Calculated properties

α-quartz SiO2(0001) with 9.7 geminal silanols per nm², Si atom (in C3H9Si; bonded to 3 C, and to O of the surface) of the adsorbed product of the step O-H* + SiMe3(NMe2) → O-SiMe3* + HNMe2, coverage 0.70 per nm² by PBEsol ΔSCF on r2SCAN+rVV10 geometries (remark: its lab check passed, but had no case like this; the product may have lower forms) -> Si 2p3/2 core ionization energy (relative to the vacuum level of the surface with no adsorbate, calibrated using one experimental peak) 106.50 eV, Si 2p3/2 binding energy shift relative to the substrate peak -1.94 eV
non-crystalline InGaZnO4 carrying 6.9 OH per nm² of surface, Si atom (in ClH2Si; bonded to 2 H and Cl, and to O of the surface) of reacted SiH2Cl2 (split into ClH2Si (on O) and Cl (on Ga)), coverage 0.86 per nm² by PBEsol ΔSCF on r2SCAN+rVV10 geometries (remark: its lab check passed, but had no case like this; one small patch, and a learned potential made the glass; the surface is metastable, as it has a lower form; other products may be lower) -> Si 2p3/2 core ionization energy (relative to the vacuum level of the surface with no adsorbate, calibrated using one experimental peak) 106.62 eV
clean NiSi(010) slab (Miller indices referred to the Pnma cell with b shortest), surface Si atom (bonded to 4 Ni and Si, and to Si of the adsorbate; 0.2 Å above the adsorbate-free surface's top heavy atom; one of 2 alike) beside reacted SiF2 (split into FSi (on Ni and Si) and F (on Si)), coverage 0.89 per nm² by PBEsol ΔSCF on r2SCAN+rVV10 geometries (remark: its lab check passed, but had no case like this; the thin slab distorts; the surface is metastable, as it has a lower form; other products may be lower) -> Si 2p3/2 core-level binding energy (CLBE, Fermi-level reference, aligned to one measured peak) 99.20 eV, Si 2p3/2 binding energy shift relative to the substrate peak -0.57 eV
(0001)-oriented wurtzite-phase ZnO, surface-hydroxylated to 5.6 bridging OH groups/nm², Si atom (in Cl3Si; bonded to 3 Cl, and to O of the surface) of reacted SiCl4 (split into Cl3Si (on O) and Cl (on Zn)), coverage 0.92 per nm² by r2SCAN ΔSCF on r2SCAN+rVV10 geometries (remark: its lab check passed, but had no case like this; the slab has an unscreened polarization field; the slab's own field lowers the top's lines by roughly 0.2 eV against the substrate's; other products may be lower) -> Si 2p3/2 core ionization energy (relative to the vacuum level of the surface with no adsorbate, calibrated using one experimental peak) 106.48 eV